Calculated properties

Calculations on Rb4PbP2 (R-3m) with DFT (PBEsol) yield a stiffness matrix element C33 of 19.43 GPa, a stiffness matrix element C44 of 5.87 GPa, a ν (Hill average) of 0.289, a speed of sound (longitudinal, polycrystalline) of 2.448 km/s, an aggregate shear-wave velocity VS of 1.333 km/s and a Debye temperature from elastic wave velocities of 127.4 K. With DFT (PBEsol), we obtain for Ga2SeS2 (Cm) a maximum phonon frequency at Γ (simulation cell) of 408.9 cm^-1 and a mixing energy relative to Ga2S3 and Ga2Se3 in the Cm structure of 4.062 meV/atom. With HSE06 hybrid DFT, we obtain for Y2S3 (P-3m1) a minimum optical phonon frequency ω_min at the Γ point (imaginary modes negative) of 91.29 cm^-1. Experimentally, TiN (Fm-3m) has a resistivity of 21.7 μΩ cm (bulk). Calculations on TiN (P63/mmc) (starting from the NiAs-type structure) with DFT (PBEsol) yield a phonon resistivity ρph perpendicular to c at T = 300 K of 25.63 μΩ-cm, a phonon contribution to the c-axis resistivity at 300 K of 11.83 μΩ-cm, an EPC constant λ of 0.369 and a mean free path of electrons at 300 K of 6.061 nm. With HSE12s, we obtain for V3PtN (Pm-3m) (remark: without LO-TO splitting) a highest Γ-point phonon frequency of 756 cm^-1. With r2SCAN meta-GGA, we obtain for BeZr (Cmcm) an atomic volume of 16.2 A^3/atom. With r2SCAN meta-GGA, we obtain for Ca2MgSe3 (Cc) an atomic volume of 32.0 A^3/atom. Calculations on PbSn2ZnS4 (Cm) (+3% biaxial strain in the (100) plane) with r2SCAN meta-GGA yield a static dielectric constant of 22.5.